amorphous Ga-Zn oxide (Ga:Zn = 1:1), O atom (bonded to 1 Ga and 2 Zn; 3.70 Å from the defect) at interstitial H (charge -1; as H on metal; nearest metals Zn at 1.7 Å, Zn at 1.8 Å, Ga at 2.5 Å, Zn at 3.1 Å and Ga at 3.3 Å)
functional: DFT (r2SCAN)
remark: not checked against measurements; a learned potential made the glass; usually not the lowest form at this charge; without the cell's charged background, about 0.2 eV higher per unit of positive charge; with the core hole its sign may differ
O 1s BE shift (initial state only) vs. mean O BE of the defect-free film: -0.36 eV
initial-state O 1s core-level shift (CLS) from the same atom's binding energy in the pristine structure: -0.05 eV

clean Rh(111), surface Rh atom (bonded to 9 Rh, and to In of the adsorbate; level with the adsorbate-free surface's top heavy atom; one of 3 alike) beside reacted InMe3 (split into CH3In (on Rh) and 2 × CH3 (on Rh)), 1.01 nm⁻² coverage
functional: RPBE ΔSCF on r²SCAN+rVV10 geometries
remark: its lab check passed, but had no case like this; other products may be lower
Rh 3d5/2 XPS peak position on a Fermi-referenced binding-energy scale calibrated with one measured line: 306.83 eV
Rh 3d5/2 binding energy shift relative to the substrate peak: -0.39 eV

N₂H₄(ads) → NH₂NH(ads) + H(ads) on MeCp-covered Ir(111) (1.2 MeCp/nm²), simulation cell of 1.61 nm² in the surface plane
functional: optB88-vdW//rev-vdW-DF2
remark: not checked against measurements
reaction energy with each species adsorbed separately: -0.14 eV

clean W(110), MoCl5 adsorbed on a full inhibitor layer of acetylacetone (enol) (bound by Hacac → C5H7O2* + ½ H2; 2.7 per nm²), lateral cell area: 1.48 nm²
functional: r²SCAN+rVV10
remark: the inhibitors move aside, over an unknown barrier
minimum Cl(molecule)–W(surface) distance: 2.41 Å
minimum Mo(molecule)–W(surface) distance: 2.75 Å
vertical distance of the precursor's Mo above the undisturbed layer's highest heavy atom: -1.0 Å
net QTAIM (Bader) charge of the adsorbed species: -1.67 e

amorphous oxide with a metal composition of In:Ga:Zn = 1:1:2, O atom (bonded to 1 In and 2 Zn at 1.90 to 2.14 Å), defect-free, melt-quenched sample 5
functional: r²SCAN with semicore states
remark: such values missed their lab check; a learned potential made the glass
NQCC C_Q for ¹⁷O: 3.78 MHz

zinc blende GeSi in F4̄3m, #216, Ta atom occupying a Ge lattice site, ordered structure, charge state -1, 2 unpaired electrons
functional: HSE06 (partly with r²SCAN force constants) + T-matrix
remark: not checked against measurements; leaves out scattering by the defect's spin or reorientation; from a small supercell, whose images affect the defect strongly; the real, disordered material conducts heat much less well
phonon frequency at the scattering resonance: 2.0 THz

a regular O atom near the interface of amorphous SiO2 on amorphous InGaZnO4, 1.2 Å into the amorphous InGaZnO4 from interface 2, total charge +1, reaction: O-H → H on another O, sought towards the channel's middle
functional: hybrid DFT (HSE06)
remark: one path at one site in one model; not checked against measurements
forward barrier height: 0.10 eV
reverse energy barrier: 0.38 eV
energy of reaction (final minus initial state): -0.28 eV

amorphous In-Ga-Zn oxide (In:Ga:Zn = 3:2:1), O atom (bonded to 2 In and 2 Ga; 3.06 Å from the defect) at interstitial H (charge +1; as a hydroxyl; nearest metals In at 2.4 Å, In at 2.6 Å, Ga at 2.6 Å, Ga at 2.6 Å and Zn at 2.7 Å)
functional: DFT (r2SCAN)
remark: not checked against measurements; a learned potential made the glass; without the cell's charged background, about 0.2 eV higher per unit of positive charge; with the core hole its sign may differ
O 1s BE shift (initial state only) vs. mean O BE of the defect-free film: 0.19 eV
initial-state O 1s core-level shift (CLS) from the same atom's binding energy in the pristine structure: -0.01 eV

amorphous oxide with a metal composition of In:Ga:Zn = 3:1:1, Zn atom (bonded to 4 O; 3.46 Å from the defect) at an O vacancy holding two H (charge 0; as two H on metals; the missing O was bonded to 1 In and 3 Zn; nearest metals Zn at 1.9 Å, Zn at 2.1 Å, In at 2.1 Å, Zn at 2.8 Å and Zn at 3.3 Å)
functional: HSE06 on r²SCAN geometries
remark: such values missed their lab check; a learned potential made the glass
⁶⁷Zn quadrupolar coupling constant C_Q: 46.3 MHz

bare NiAl(110), Ge atom (in GeH3; bonded to 3 H, and to 2 Ni of the surface) of reacted GeH4 (split into GeH3 (on Ni) and H (on Ni)), coverage 1.08 per nm²
functional: r²SCAN ΔSCF on r²SCAN+rVV10 geometries
remark: its lab check passed, but had no case like this; a 3p hole stands in for the 3d one; other products may be lower
Ge 3d5/2 XPS peak position on a Fermi-referenced binding-energy scale calibrated with one measured line: 29.46 eV

α-cristobalite SiO₂(101) surface with a single-silanol density of 4.9 nm⁻², reaction Ge-O-H* + Hf(NMe2)4 → Ge-O-Hf(NMe2)3* + HNMe2 (next cycle's ligand exchange; following O-H* + GeCl4 → O-GeCl3* + HCl and then O-GeCl3* + H2O → O-GeCl2(OH)* + HCl and then O-GeCl2(OH)* + H2O → O-GeCl(OH)2* + HCl and then O-GeCl(OH)2* + H2O → O-Ge(OH)3* + HCl; the grafted Ge is bonded to one O of the surface), 1.63 nm² slab cell
functional: ωB97M-V//r²SCAN+rVV10
remark: not checked against measurements
binding energy before reaction (negative if bound): -1.41 eV
reaction energy from separated reactants to separated products, best site found: -1.53 eV
E(adsorbed products) − E(separated reactants), before desorption: -1.24 eV

structural model 3 of SiO₂ on (001)-oriented Si, Si atom (bonded to 4 Si at 2.35 to 2.39 Å; 2.3 Å from the defect's centre; 3.3 Å into the Si from the interface) at a Si vacancy (charge -1; spin moment 1 μB; 4.8 Å into the Si from the interface) in a stack
functional: r²SCAN ΔSCF on HSE06 geometries
remark: atoms' shifts narrowly missed their lab check; one small model of the interface; the mean of any spin-split line; atoms move off their sites; the frozen core made Si's shifts 12% too large in test molecules
Si 2p CLS vs. the same atom with the defect absent: -0.47 eV

gas-phase reaction of TaF₅ with (CH₃)₂NNH₂ to form Ta(CH₃N(CH₃)NH)F₄ by proton transfer and HF elimination
functional: ωB97M-V//ωB97X-D3(BJ)
Eckart tunneling correction factor for the highest transition state at 100 °C: 1
Eckart tunneling correction factor for the highest transition state at 200 °C: 1
Eckart tunneling correction factor for the highest transition state at 300 °C: 1
Eckart tunneling correction factor for the highest transition state at 400 °C: 1

adsorbed Cl atom on the bare (111) surface of aluminum, adsorbate density 0.91 nm^-2
functional: r²SCAN+rVV10
surface preparation energy (distortion to the adsorption geometry): 0.15 eV
adsorbate-slab interaction energy, excluding deformation energies: -3.77 eV
nonlocal dispersion contribution to the adsorption energy: -0.09 eV
change in zero-point vibrational energy on adsorption: 0.02 eV
harmonic wavenumber of the highest-frequency adsorbate mode: 417 cm-1

dual cation-doped m-Hf₀.₅Zr₀.₅O₂ (P21/c) with Gd on 6.25% and Ce on 3.12% of cation sites and charge-compensating vacancies on 1.56% of O sites, zero stress, one Zr₁₅Hf₁₄Gd₂CeO₆₃ special quasirandom structure (SQS)
functional: DFT-PBEsol
remark: not checked against measurements; 4f levels left out
theoretical energy gap (counting any defect levels): 1.95 eV

InGaZnO₄ (amorphous, low density, 5.53 g/cm³), O atom (bonded to 1 In, 2 Ga and 1 Zn at 1.89 to 2.24 Å), defect-free, melt-quenched sample 8
functional: DFT (r2SCAN)
remark: such values missed their lab check; a learned potential made the glass
NQCC C_Q for ¹⁷O: -3.27 MHz
EFG asymmetry parameter η: 0.66

SiH4 adsorbed on Ru(0001), with a quarter layer of O in hcp hollows (2×2), coverage 0.99 per nm², reacted: split into SiH2 (on Ru) and 2 × H (on Ru), 2 Si-H bonds opened
functional: vdW-DF2
remark: not checked against measurements
adsorption energy of the reacted state relative to the gas-phase molecule (negative if exothermic): -0.74 eV

diamond cubic Si in Fd-3m, interstitial Tc, charge 0, spin 1/2, about D2d symmetry, nucleus: Tc with 10 Si at 2.43 to 2.74 Å, part of the defect and with the most spin
functional: DD-PBE0 on HSE06 geometries
remark: transition-metal guests' couplings missed their lab check; sensitive to the k-mesh; the orbital term is left out, and may be large
isotropic ⁹⁹Tc hyperfine coupling a: -129 MHz
axial ⁹⁹Tc hyperfine coupling b (A∥ = a + 2b): -50.1 MHz

β-Ga2O3 in C2/m, Ge on Ga's site next to a vacancy of Ga, charge -1, spin 1/2, on the Ga site with 4 O at a mean 1.84 Å and the Ga site with 4 O at a mean 1.84 Å, about Cs symmetry, nucleus: Ga with 4 O at 1.84 Å, 4.23 Å from the atom with the most spin
functional: r²SCAN on HSE06 geometries
remark: this charge is never the stable one; the isotropic part lacks core polarization; in a test radical the isotropic part was over 25% off the all-electron value
gallium-69 contact hyperfine constant: -1.35 MHz
b(⁶⁹Ga) (axial hf term, A∥ = a + 2b): 3.61 MHz

OH-terminated m-HfO₂(1̄11) (terminal OH: 2.3 nm⁻², bridging OH: 2.3 nm⁻²), O atom (bonded to C and Si, and to Hf of the surface; one of 2 alike) of intact adsorbed Si(nPr)(OMe)3, 0.76 nm⁻² coverage
functional: HSE06 ΔSCF on r²SCAN+rVV10 geometries
remark: its lab check passed, but had no case like this
O 1s BE (vs. E_vac of the adsorbate-free surface, one-point calibration to experiment): 536.99 eV
O 1s binding energy shift relative to the substrate peak: 1.80 eV

gas-phase dissociative ionization e⁻ + GeMe2(NH2) → GeMe(NH2) + CH3⁺ + 2 e⁻
functional: CCSD(T)//ωB97X-D3(BJ)
remark: not checked against measurements
thermochemical threshold E_th(0 K): 11.27 eV

4H-SiC(112̄0), otherwise H-terminated, reaction H2O(g) → OH* + H* (dissociative adsorption; OH goes to the Si atom and H to the C atom) at two bonded surface atoms (bare Si and bare C), 1.07 nm² slab cell
functional: transition-state theory on ωB97M-V//r²SCAN+rVV10
remark: r2SCAN+rVV10 missed its lab check on barriers
lg(r/s⁻¹) per free surface site, gas → TS, 1 Torr, 1600 °C: 4.7
log10(k/s⁻¹) from the adsorbed state at 1100 °C: 12.4
log10(k/s⁻¹) from the adsorbed state at 1350 °C: 12.5
log10(k/s⁻¹) from the adsorbed state at 1600 °C: 12.5

Ca and Hf co-doped wurtzite AlN (16.7% and 16.7% of cation sites, respectively), (0001) thin film under -2% biaxial strain, one quasirandom Al₃₂Ca₈Hf₈N₄₈ supercell
functional: r²SCAN+rVV10
effective coordination number of Al: 3.9
mean bond length around Al: 1.897 Å
effective coordination number of Ca: 4.0
mean bond length around Ca: 2.261 Å
effective coordination number of Hf: 4.0
mean bond length around Hf: 2.035 Å

cristobalite-like GeSe₂ in I4̄2d, #122, Ga atom occupying a Ge lattice site
functional: hybrid DFT (HSE06)
remark: the host's gap may be too narrow; not checked against measurements
transition level (+1/-1) above E_v: 0.36 eV
transition level (+1/-1) below E_c: 2.11 eV